First-principles data

| crystal | symmetry | system | method | remark | result | experimental value |
|---|---|---|---|---|---|---|
| SrRh₄P₃ | P4/mmm | - | PBEsol+DMFT | - | largest local d moment surviving at long times in the paramagnet 0.041 μB; maximum equal-time d-shell moment 1.198 μB; quasiparticle mass renormalization 1.059 | - |
| ordered Ta₀.₅Nb₀.₅Pt₄ | Cmmm | - | optB88-vdW | doubtful: it includes the strain energy of another functional's geometry | formation energy per atom -0.35 eV atom⁻¹ | - |
| Gd₂CoAl₄Si₂ | I4/mmm | +3% shear strain between [110] and [001] | r²SCAN | - | net magnetic moment μ 1.61 μB per atom | - |
| C₆H₆Br₂As₂O | P1̄ | - | r²SCAN+D3(BJ) | - | average electron effective mass 2.16 mₑ | - |
| UPt₄Cd | F4̄3m | - | HSE | not the ground state; doubtful: it includes the strain energy of another functional's geometry | formation energy per atom -0.81 eV atom⁻¹ | - |
| chalcopyrite zinc silicon diphosphide | I4̄2d | -1.6% biaxial strain in the (001) plane | TASK | - | average electron effective mass 0.32 mₑ | unstrained ZnSiP2 (I-42d): electron mass 0.11 m_e |
| C4H20Cl6Ir2O6 | P-1 | +0.8% biaxial strain in the (001) plane | r²SCAN+D3(BJ) | - | longest H bond length in the first coordination shell 1.090 Å; strain component in the direction normal to (001) -0.822 % | - |
| TiHf₃S₆Se₂ | R3̄m | - | r²SCAN | - | mean atomic volume 22.9 Å³/atom | - |